DFT results

(0001) face of beta-Si3N4 carrying 6.0 NH2 sites and 6.0 NH sites per nm², band of the Si-N stretch of NH2 bonded to Hf and Si (one mode per cell) at the reacting site before the step N-Hf(NH2)(NEtMe)2* + NH3 → N-Hf(NH2)2(NEtMe)* + HNEtMe (earlier: Hf(NEtMe)4 binds at N-H and loses NEtMe as HNEtMe, then NH3 replaces the grafted group's NEtMe with NH2, releasing HNEtMe), 1.5 nm² cell | r2SCAN+rVV10 | mean length of the stretching bonds: 1.757 Å | Cartesian force constant between the bond's two atoms (along the bond): 17.2 eV/Å²
hydroxylated α-Al2O3(0001) slab bearing 15.3 bridging OH per square nanometer of surface, band of the symmetric Si-C stretch of CH3 bonded to Si (one mode per cell) at the reacting site after the step O-H* + O-SiMe2(NMe2)* → (O)2SiMe2* + HNMe2 (earlier: SiMe2(NMe2)2 binds at O-H and loses NMe2 as HNMe2), 1.4 nm² cell | GGA-PBEsol (remark: the product may have lower forms) | mean length of the stretching bonds: 1.882 Å
bare (111)-oriented Ir, band of the antisymmetric Ti-N stretch of N bonded to two C, Ir and Ti (mixed with the skeletal bend at N bonded to two C, Ir and Ti; one mode per cell) at the reacting site after the step Ti(NMe2)4 → Ti(NMe2)3* + NMe2*, 1.0 nm² cell | rev-vdW-DF2 (remark: the product may have lower forms) | mean length of the stretching bonds: 2.041 Å
a-InGaZnO4 surface at a coverage of 6.9 OH/nm², band of the O-H stretch of hydrogen-bonded OH bonded to Ga and In (the higher in wavenumber of 2 such; one mode per cell) at the reacting site after the step O-H* + O-WF5* → (O)2WF4* + HF (earlier: WF6 binds at O-H and loses F as HF), 1.2 nm² cell | rev-vdW-DF2 (remark: one small patch, and a learned potential made the glass; the product may have lower forms) | mean length of the stretching bonds: 0.985 Å
α-cristobalite SiO2(101) surface with 4.9 single silanol groups per nm², band of the O-H stretch of hydrogen-bonded OH bonded to Si (the lower in wavenumber of 2 such; one mode per cell) at the reacting site after the step O-H* + SiMe3(NEt2) → O-SiMe2(NEt2)* + CH4, 1.6 nm² cell | GGA-PBEsol (remark: the product may have lower forms) | mean length of the stretching bonds: 1.074 Å
HfO2(-111) (monoclinic, hydroxylated, terminal OH 2.3/nm², bridging OH 2.3/nm²), band of the Hf-F stretch of F bonded to Hf and Mo (the higher in wavenumber of 2 such; 2 modes per cell) at the reacting site before the step O-MoF5* + H2O → O-MoF4(OH)* + HF (earlier: MoF6 binds at O-H and loses F as HF), 1.3 nm² cell | rev-vdW-DF2 (remark: other bonds also changed, which the equation doesn't show) | mean length of the stretching bonds: 2.092 Å
Si(001)-2×1 with adsorbed H on all spectator sites, band of the Si-H stretch of SiH3 bonded to C (2 modes per cell) at the reacting site after the step Si2H6(g) → SiH3* + SiH3* (at the two atoms of one dimer (bare Si and bare C)), 2.4 nm² cell | r2SCAN+rVV10 (remark: the product may have lower forms) | mean length of the stretching bonds: 1.487 Å | Cartesian force constant between the bond's two atoms (along the bond): 16.1 eV/Å²
dimerized Ge(100)-(2×1) slab with one Ge–OH and one Ge–H bond per dimer (all Ge–OH on the same side of the row), band of the antisymmetric N-C stretch of CH3 bonded to N (3 modes per cell) at the reacting site after the step O-H* + Hf(NMe2)4 → O-Hf(NMe2)3* + HNMe2, 1.3 nm² cell | r2SCAN+rVV10 (remark: the product may have lower forms) | mean length of the stretching bonds: 1.450 Å | Cartesian force constant between the bond's two atoms (along the bond): 20.4 eV/Å²
bare (111)-oriented Rh, band of the C-O stretch of CO bonded to three Rh (one mode per cell) at the reacting site after the step CoCp(CO)2 → Co(C5H5)(CO)* + CO*, 1.0 nm² cell | GGA-PBEsol (remark: the product may have lower forms) | mean length of the stretching bonds: 1.198 Å
bare W(110), band of the N-H stretch of NH bonded to C and two W (one mode per cell) at the reacting site after the step aniline → NHPh* + H* (aniline dissociates at a bond to H), 1.1 nm² cell | GGA-PBEsol (remark: the product may have lower forms) | mean length of the stretching bonds: 1.027 Å
bare (110)-oriented Mo, band of the Si-H stretch of SiH bonded to three Mo (one mode per cell) at the reacting site before the step Cl* + SiH3* → SiH3Cl (earlier: SiH3Cl dissociates at its bond to Cl), 1.1 nm² cell | r2SCAN+rVV10 | mean length of the stretching bonds: 1.485 Å | Cartesian force constant between the bond's two atoms (along the bond): 16.7 eV/Å²
bare (0001)-oriented Ru, band of the Ru-F stretch of F bonded to Ru and W (2 modes per cell) at the reacting site after the step WF4* → WF3* + F* (earlier: WF6 dissociates at its bond to F, then the fragment gives F to the face), 1.0 nm² cell | GGA-PBEsol (remark: the product may have lower forms) | mean length of the stretching bonds: 2.202 Å
MgO(111) covered with bridging OH at 13.1 per square nanometre, band of the C-H stretch of CH3 bonded to N (the highest in wavenumber of 3 such; 3 modes per cell) at the reacting site after the step O-H* + Hf(NMe2)4 → O-Hf(NMe2)3* + HNMe2, 0.9 nm² cell | r2SCAN+rVV10 (remark: the product may have lower forms) | mean length of the stretching bonds: 1.093 Å | Cartesian force constant between the bond's two atoms (along the bond): 29.3 eV/Å²
4H-SiC(0001) slab with one OH adsorbed on every first-layer Si atom, band of the Si-O stretch of OH bonded to Si (the higher in wavenumber of 2 such; one mode per cell) at the reacting site before the step O-H* + HfCl4 → O-HfCl3* + HCl, 1.0 nm² cell | rev-vdW-DF2 (remark: an idealized termination) | mean length of the stretching bonds: 1.670 Å